DFT results

r2SCAN+rVV10 predicts that the (100) surface of AuAlSe2 (P42/m) has a surface energy σ of 0.29 J/m2. r²SCAN predicts that the (100) face of Al2Au2La (P4/nmm, tetragonal) has a work function Φ of 3.97 eV. HSE06 with spin-orbit coupling predicts that ordered In0.75Ga0.25P (P-43m, cubic) has a ΔEg (smallest vertical gap minus band gap, HSE06 with SOC) of 0.00 eV and a HSE06 band gap reduction due to spin-orbit coupling of 0.04 eV. r²SCAN predicts that the (100) face of Co2CaSi3 (Cmcm, orthorhombic) (treated as non-magnetic) has a surface energy σ of 1.34 J/m2. r2SCAN+rVV10, against HSE06's band edges predicts that N at an interstitial site in HgMgSeS (R3m, rhombohedral) has an EC − ED of 1.09 eV, an acceptor level position above Ev of 1.08 eV and a depth of the defect's deepest level from the nearer band edge of 0.16 eV. DD-r2SCANH with spin-orbit coupling predicts that ZnSiF6 (R-3, rhombohedral) has a calculated E_gap of 12.69 eV. r²SCAN predicts that Co5FeGe3 (P63/mcm, hexagonal) has a compression modulus of 188 GPa. HSE predicts that NaCuTiS3 (Pnma) has a calculated E_gap of 0.96 eV. r²SCAN gives Ag4TlSe3 (P4/mmm, tetragonal) a formation energy from the elements of -0.17 eV atom⁻¹. r²SCAN predicts that the (10-11) face of Nb2NiBa3O9 (P-3m1, trigonal) has a surface energy σ of 1.17 J/m2. r²SCAN predicts that hafnon (HfSiO4) has an energy to create one oxygen vacancy on a crystal facet of 5.67 eV. r²SCAN gives MgAgLiI4 (I-4, tetragonal) a mass density of 4.13 g cm⁻³, an energy relative to the most stable decomposition products of 21 meV/atom and a cohesive energy per atom of 2.59 eV atom⁻¹. r2SCAN+rVV10 gives SnZnAg2TeS3 (Cm, monoclinic) an ionisation energy of a hydrogen-like donor of 13.7 meV, an aB* of a hydrogen-like donor of 48.0 Å and a static permittivity εs in the screened Coulomb potential of a point charge of 10.9. r²SCAN gives the (001) face of InPd3Ti (P4/mmm, tetragonal) a non-dissociative H2O adsorption energy with the r2SCAN functional of -0.36 eV. r2SCAN+rVV10 gives ordered InAs0.75P0.25 (P-43m, cubic) a mass density of 5.41 g cm⁻³, an energy relative to the most stable decomposition products of 3 meV/atom and a cohesive energy per atom of 3.27 eV atom⁻¹. RPBE gives the (110) face of Heusler SnFeCo2 a H adsorption energy (RPBE) of -0.56 eV, a Cl adsorption energy (RPBE) of -1.26 eV and a difference in energy of adsorption (H minus Cl) at the GGA-RPBE level of 0.70 eV. r²SCAN gives Ba5Ge2N6 (P212121) a mean atomic volume of 19.9 Å^3/atom. RPBE gives the (20-1) face of Ru2Mo (C2/m, monoclinic) a RPBE Ead(CO) of -1.667 eV. r²SCAN gives the (211) surface of Ta2B (I4/mcm) a surface energy σ of 3.25 J/m2. r²SCAN predicts that Au as a dilute alloying solute in Nb2Ti (C2/m, monoclinic) has a dilute heat of solution of Au of -1.24 eV, an Au solution enthalpy at saturation of 0.31 eV and a relaxation volume of the Au solute of -3.5 Å3. r²SCAN gives Cu13Ge2 (C2/m) a modulus of elasticity in shear of 47 GPa and a Young's modulus (Y) of 128 GPa. r2SCAN+rVV10, against HSE06's band edges predicts that a Na atom occupying a Zn lattice site in ordered Mg0.8Zn0.2Se (R3m, rhombohedral) has an acceptor level position above Ev of 0.97 eV and a depth of the defect's deepest level from the nearer band edge of 0.97 eV. r2SCAN+rVV10 gives In2CuNaTe4 (I-4, tetragonal) a mass density of 5.14 g cm⁻³, an energy relative to the most stable decomposition products of 49 meV/atom and a cohesive energy per atom of 3.05 eV atom⁻¹. the study of adsorption in HSE06 (starting from r2SCAN's structures) gives the (01-1) face of VAlO4 (P-1, triclinic) an E_ads of H2O (HSE06) of -1.44 eV, an E_ads of NH3 (HSE06) of -1.58 eV and a H2O adsorption energy minus NH3 adsorption energy with the HSE06 hybrid functional of 0.14 eV. r²SCAN predicts that double perovskite LuBa2SbO6 has a modulus of elasticity in shear of 94 GPa and a Young's modulus (Y) of 234 GPa. HSE gives BaCN2 (R-3m, rhombohedral) a magnetic moment of 0.00 μB/atom. r²SCAN gives Fe6Ga2Al (Cm) a formation energy from the elements of -0.14 eV atom⁻¹. GGA-PBEsol predicts that the (10-12) face of Hf5Ge3 (P63/mcm, hexagonal) has a work function Φ of 4.01 eV. r²SCAN gives the (01-1) face of Pd13B2 (P-1, triclinic) a surface energy σ of 1.67 J/m2. SCAN gives Na at an interstitial site in Sc2O3 (R-3c, rhombohedral) (remark: may include the filling of a band) a binding energy of a single interstitial Na atom of -2.66 eV and an intercalation voltage for one added Na atom of -2.66 V. r2SCAN+rVV10 gives the (103) face of Dy3Sb2Te (Immm, orthorhombic) a work function Φ of 3.35 eV. r²SCAN predicts that the (0001) face of Cu3TlTe3 (R-3, rhombohedral) has a surface energy σ of 0.14 J/m2.